Calculated properties

At the r2SCAN meta-GGA level, LiPtIn2 in Cmcm shows a crystallographic density D$_{x}$ of 8.81 g/cm^3, a cohesive energy E$_{c}$ of 3.56 eV per atom and a total DOS at the Fermi energy of 0.316 per eV per atom.